Computed values

AlCl3 on the clean (001) surface of tetragonal β-Mo2N-type W2N, molecular adsorption, coverage 0.68 nm⁻²
functional: r²SCAN+rVV10
remark: the surface is metastable, as it has a lower form; at best metastable, as a reacted form is lower in r2SCAN+rVV10
shortest interfacial Al-W bond, adsorbate Al to substrate W: 2.69 angstrom
shortest interfacial Cl-W bond, adsorbate Cl to substrate W: 2.48 angstrom
maximum change in Al–Cl bond length upon adsorption: 0.317 angstrom

neutral Al atom interacting with a neutral Mo atom in vacuum, lowest state found, E(AB) − E(A) − E(B)
functional: scalar-relativistic PBE0
remark: not checked against measurements
V(r = 0.2 Å): 10084.2 eV
V(r = 0.25 Å): 6189.4 eV
V(r = 0.3 Å): 4035.0 eV
V(r = 0.35 Å): 2780.3 eV
V(r = 0.4 Å): 2001.6 eV
V(r = 0.45 Å): 1465.8 eV

Ir-terminated MnP-type IrSi(101) with a flat, clean surface, cut with its top layer 0.21 Å above the next (Si) layer, primitive surface cell
functional: PBEsol with spin–orbit coupling + Boltzmann transport
remark: the same calculation in r2SCAN missed its lab check on pure metals
non-specularity 1 − p of electron scattering (0 if specular): 0.598
current-direction-averaged slope of film resistivity versus inverse thickness per surface, thick-film limit: 20.48 μΩ cm nm
resistivity increase due to surface scattering times film thickness, per surface, for thick films carrying current along [010]: 0.74 μΩ cm nm
resistivity increase due to surface scattering times film thickness, per surface, for thick films carrying current along [10-1]: 40.40 μΩ cm nm
surface diffuseness 1 − p of the unrelaxed structure (0 = fully specular): 0.544
(ρ − ρ_bulk)·d per surface of a thick film in the fully diffuse limit: 34.22 μΩ cm nm

antipolar o-ZrO2 (201) film (Pbca, freestanding, 5 cation layers thick), bare slab, Miller indices for a 10.1 × 5.3 × 5.1 Å cell
functional: r²SCAN+rVV10
remark: the same calculation in HSE06 missed its lab check; it may have no barrier to the lower form; only metastable; the k-mesh can miss a band edge
bulk-based ionization potential (IP) of the surface with higher E_vac: 6.97 eV
ionization energy from the bulk VBM at the surface with the lower vacuum level: 6.69 eV